First-principles data

formula & symmetry & case & theory & remark & result \\
\hline
solid Co(C6H10O)(C5H5) (C6H10O has SMILES C=CCOCC=C) & - & molecular crystal, sp. gr. P21/c, Z(primitive) = 4 & r2SCAN-D4//rev-vdW-DF2 & the same calculation in rev-vdW-DF2 missed its lab check on differences between like compounds & static sublimation energy without vibrational contributions 93.2 kJ mol⁻¹; ΔH_subl at 298 K (est., static energy less 2RT) 88.3 kJ mol⁻¹; ΔE_disp (D4 part of the static sublimation energy) 54.7 kJ mol⁻¹ \\
gaseous SnOF⁻ & - & singlet, anion of: fluorooxotin & ωB97X-D3(BJ) & - & Sn–O distance 1.858 Å; Sn–F distance 2.045 Å; θ(F–Sn–O) 104 ° \\
hafnium zirconate (HfZrO4) & Pc & interstitial hydrogen atom next to an interstitial hydrogen atom, polar orthorhombic phase, Hf and Zr in alternate (001) planes, charge -1, spin 1/2, about C1 symmetry, nucleus: Zr with 7 O at 2.06 to 2.33 Å and 1 H at 2.22 Å, 3.71 Å from the atom with the most spin & DD-PBE0 on HSE06 geometries & this charge is never the stable one & net unpaired spin inside the atomic Voronoi polyhedron 0.150 electrons \\
gas-phase dissociative ionization e⁻ + AlH(NMe2)2 → AlH(NMe2) + NMe2⁺ + 2 e⁻ & - & - & ωB97M-V//ωB97X-D3(BJ) & not checked against measurements; a ground state's spin is unsure; the ion is taken intact, though it has a lower isomer & thermochemical threshold at 0 K 12.81 eV \\
the gas-phase dissociative electron attachment e⁻ + Zn(OAc)2 → Zn(OAc)⁻ (rearranged) + OAc & - & - & B2GP-PLYP-D3(BJ)//ωB97X-D3(BJ) & not checked against measurements & thermochemical threshold at 0 K 2.62 eV \\
amorphous In-Ga-Zn-O (In:Ga:Zn = 2:1:1) & - & O atom (bonded to 2 In and 1 Ga; 2.95 Å from the defect) at an O vacancy holding one H (charge +1; as H on metal; the missing O was bonded to 1 In, 1 Ga and 1 Zn; nearest metals Ga at 1.8 Å, In at 2.3 Å, Zn at 2.6 Å, Ga at 3.3 Å and Zn at 3.5 Å) & LAK on r2SCAN geometries & such values missed their lab check; a learned potential made the glass & C_Q(¹⁷O) 3.65 MHz \\
the gas-phase dissociation MoBr2(CO)2⁺ → MoBr2(CO)⁺ + CO & - & - & ωB97M-V//ωB97X-D3(BJ) & not checked against measurements & energy of dissociation at 0 K 1.42 eV \\
bulk hexagonal (wurtzite) Al0.67Sc0.33N & - & ordered alloy with zigzag chains of the rarer cation, at -1% biaxial strain in its (0001) plane & r2SCAN+rVV10 & not checked against measurements & calculated band-gap energy 3.41 eV \\
the Al vacancy on Al/Ta-terminated D022 Al3Ta(112) & - & ideal cut & DFT-r2SCAN & this method missed its lab check on pure metals' adatoms; its lowest form is Ta vacancy plus Ta on Al's site & activation energy for migration along [11-1] 2.13 eV; Ea of diffusion ∥ [11-1], formation energy included, stoichiometric crystal at 300 °C 3.38 eV; migration energy barrier Em along [11-1] with respect to the path's lowest metastable configuration 1.28 eV; energy barrier to migration at right angles to [11-1] 1.83 eV; E_f + Em, diffusion ⊥ [11-1], stoichiometric, 300 °C 3.07 eV; energy barrier for migration transverse to [11-1] from the lowest metastable minimum on the path 0.97 eV \\
a-InGaZnO4 cooled at a rate of 270 × 10¹² K/s & - & O atom (neighbours Ga at 1.86 Å (which has 4 O), In at 2.13 Å (4 O), In at 2.14 Å (5 O); 2.62 Å from the defect) at an O vacancy (charge +1; the missing O was bonded to 2 In, 1 Ga and 1 Zn; nearest metals Ga at 1.9 Å, Zn at 2.0 Å, In at 2.2 Å, In at 2.3 Å and In at 3.7 Å) & DFT-r2SCAN & not checked against measurements; a learned potential made the glass; it may ionize in a larger cell; this form is never the stable one in HSE06 & ¹⁷O isotropic hyperfine coupling constant -125 MHz; principal ¹⁷O hyperfine coupling constant of smallest magnitude -119 MHz; ¹⁷O hyperfine principal value (intermediate in magnitude) -121 MHz; ¹⁷O hyperfine coupling Azz (largest-magnitude principal value) -135 MHz \\
O vacancy near the HfO2/SiO2/Si0.75Ge0.25(001) interface (Si0.75Ge0.25 strained to Si) & - & 0.7 Å into the amorphous SiO2 from interface 1, the upper (001) face of Si0.75Ge0.25 against SiO2, total charge +1, reaction: among the atoms of Si-H-Si, a step that breaks Si-H and forms Si-Si and O-H & HISS & one path at one site in one model; a more direct path may be much lower; the products have a lower arrangement; not checked against measurements & reverse activation energy 1.52 eV \\
hexagonal indium mononitride & - & magnesium at the indium position, q = -1, n_def = 1 × 10²⁰ cm⁻³, no scattering by free carriers & r2SCAN + T-matrix and Boltzmann transport & this method missed its lab check on dopants that give free carriers; the defect's scattering is probably a little low & ⟨τph-def⁻¹⟩ at 0.5 THz 0.014 ns⁻¹; ⟨τph-def⁻¹⟩ at 1 THz 0.22 ns⁻¹; ⟨τph-def⁻¹⟩ at 1.5 THz 1.1 ns⁻¹; ⟨τph-def⁻¹⟩ at 2 THz 3.3 ns⁻¹; ⟨τph-def⁻¹⟩ at 3 THz 30 ns⁻¹; ⟨τph-def⁻¹⟩ at 4 THz 57 ns⁻¹ \\